First-principles data

Within PBE, Cu₃CdO₄ (Pm-3m) is found to have a calculated band gap of 0.00 eV. ScGaO3 (P63/mmc) (-1% uniaxial strain along [0001]) was studied in PBEsol, where its calculated band gap equals 2.86 eV.